Computed values

MnInCrO4 (Imma) / r2SCAN+U / rms displacement of Cr along the a axis at 298 K: 0.059 Å / rms displacement of Cr along the b axis at 298 K: 0.063 Å / rms displacement of Cr along c at 298 K: 0.060 Å / rms displacement of O along the a axis at 298 K: 0.073 Å / rms displacement of O along the b axis at 298 K: 0.074 Å / rms displacement of O along c at 298 K: 0.072 Å
6R-CaSi2, hole transport / HSE06 + SOC / S at carrier concentration 1e+18 cm⁻³ and T = 900 K: -28 uV/K / S at carrier concentration 1e+19 cm⁻³ and T = 900 K: -28 uV/K / S at carrier concentration 1e+20 cm⁻³ and T = 900 K: -29 uV/K / S at carrier concentration 1e+21 cm⁻³ and T = 900 K: -19 uV/K